1. low-cristobalite SiO2(101) (NH2 coverage: 4.9 nm⁻²), band of the Si-N stretch of NH bonded to Hf and Si (mixed with the motion of the slab's own bonds; one mode per cell) at the reacting site after the step N-H* + HfCl4 → N-HfCl3* + HCl, 1.6 nm² cell: DFT-PBEsol (remark: not checked against measurements; one of several forms of this termination; the product may have lower forms) IR intensity per cell with the field normal to the surface 100 km/mol
2. β-Si3N4(0001) surface terminated with 6.0 NH2 and 6.0 NH per nm², band of the rock of NH2 bonded to Si (one mode per cell) at the reacting site after the step N-HfCl2(NH2)* + NH3 → N-HfCl(NH2)2* + HCl (earlier: HfCl4 binds at N-H and loses Cl as HCl, then NH3 replaces the grafted group's Cl with NH2, releasing HCl), 1.5 nm² cell: DFT-PBEsol (remark: not checked against measurements; the product may have lower forms; less sure, as it couples to atoms that were held) IR intensity per cell with the field normal to the surface 0.4 km/mol
3. otherwise H-covered Si(110), band of the bend of SiH bonded to three Si (the higher in wavenumber of 2 such; 2 modes per cell) at the reacting site after the step Ge2H6(g) → GeH3* + GeH3* (at two bonded surface atoms (bare Ge and bare Ge)), 1.3 nm² cell: r2SCAN+rVV10 (remark: not checked against measurements; the product may have lower forms) IR intensity per cell with the field normal to the surface 0.2 km/mol
4. bare Ru(0001), band of the umbrella of CH3 bonded to two Ru (mixed with the antisymmetric deformation of CH3 bonded to two Ru; one mode per cell) at the reacting site after the step AlMe3 → AlMe2* + Me*, 1.0 nm² cell: r2SCAN+rVV10 (remark: not checked against measurements; the product may have lower forms) IR intensity per cell with the field normal to the surface 2.8 km/mol